Simulation summary

Experiment gives CaZrO3 (orthorhombic perovskite, Pnma) a refractive index of 2.06 (at 589 nm, greatest principal value).
Task: estimate the DFT (PBEsol) result for CaZrO3 [R3c].
Answer: directionally averaged long-wavelength refractive index 2.127 and extraordinary minus ordinary refractive index -0.044

Task: estimate the DFT (PBEsol) result for BaCaPBr [R-3m, rhombohedral].
Answer: directionally averaged long-wavelength refractive index 2.291 and extraordinary minus ordinary refractive index -0.107